First-principles data

At the r2SCAN+rVV10 level, C12H8F2N2 in P2_1/c, No. 14 shows a hole mass (along b) of 1.6 m_e, a hole mass (at 5° from [10−1]) of 6.4 m_e and a hole mass (at 11° from [101]) of 26 m_e.